Computed values

DFT-PBEsol gives In$_2$AlP$_3$ [No. 12] a mean distance from the P site to its 8 nearest neighbours of 2.844 Å.